Computed values

Crystal & Symmetry & Functional & Result \\
\hline
AgBO2 & C2/m & r²SCAN & m_h* (6° from c*) 1.3 m₀; valence-band hole effective mass at an angle of 6° to a 3.7 m₀; effective mass of holes in the b direction 4.0 m₀ \\
TlInP2Se6 & P-1 & r2SCAN+rVV10 & C24 -1.6 GPa; C25 -0.5 GPa; C26 -3.4 GPa; C34 9.3 GPa; C35 -3.2 GPa; C36 2.2 GPa \\
CaRe3(OH)3S4·3H2O & P-3 & r2SCAN+rVV10 & cell volume per atom 12 Å³ per atom \\
CaSc3Se4 & P4/mmm & r²SCAN & average Bader charge of Ca 1.42 e; average Bader charge of Sc 1.59 e; average Bader charge of Se -1.55 e \\
RbBeTiTe3 & P21/m & r2SCAN+rVV10 & ω_p 0.34 eV; rms band velocity at the Fermi level 1.20 ×10⁵ m/s; ρ·λ 603 ×10⁻¹⁶ Ω m²; minimum plasma frequency 0.10 eV; maximum plasma frequency 0.54 eV; product of resistivity and electron mean free path along the most favourable axis 285 ×10⁻¹⁶ Ω m² \\
Mo2SiP & Imm2 & r²SCAN & unscreened intraband plasma energy 4.25 eV; unscreened plasma energy (minimum over polarisation directions) 3.42 eV; first (lowest) plasmon energy 21.88 eV; solar energy absorption of an opaque layer 50 %; luminous transmittance of a 10 nm thick film 23 %; width of the energy range where the principal components of Re ε differ in sign 0.00 eV \\
In2UI4Cl2 & C2/m & HSE06 & computed energy band gap 2.3 eV \\
Ca2Mg3In & R-3m & r²SCAN & width of the energy range where the principal components of Re ε differ in sign 0.00 eV; interband ε_2 averaged over 800–2500 nm 37 \\